Calculated properties

* alpha-manganese(II) molybdate (space group No. 12): r2SCAN+U first-neighbor distance r(Mo–O) 1.74 Å, first-neighbor distance r(Mn–O) 2.09 Å
* Sc2Zr3Fe2 (space group No. 12): r²SCAN first-neighbor distance r(Zr–Fe) 2.63 Å, first-neighbor distance r(Sc–Fe) 2.69 Å
* MgScRhO4 (space group No. 74): r²SCAN first-neighbor distance r(Mg–O) 1.95 Å, first-neighbor distance r(Rh–O) 2.07 Å, first-neighbor distance r(Sc–O) 2.09 Å
* Sc6OsTe2 (space group No. 189): r²SCAN first-neighbor distance r(Sc–Os) 2.67 Å, first-neighbor distance r(Sc–Te) 3.01 Å